| compound | case | method | remark | 1D effective phonon energy ħΩ, charge +2, +2/+1 CCD [meV] | energy released on relaxing charge state +1 from the equilibrium geometry of charge state +2 to its own [eV] | dimensionless Huang–Rhys coupling constant S for the defect relaxing in charge state +1 from its charge +2 geometry | 1D effective phonon energy ħΩ, charge +1, +2/+1 CCD [meV] | luminescence band width at 0 K for capture of an electron by the defect with charge +2 [eV] |
|---|---|---|---|---|---|---|---|---|
| m-HfO2 | Al_Hf-V_O, at the O site with 3 Hf neighbors (average distance 2.08 Å), spin moment 1 μB in the +2 charge state and 0 μB in the +1 charge state, with the +1 charge state in a metastable structure | HSE | such values missed their lab check | 20 | 1.65 | 49 | 30 | 0.50 |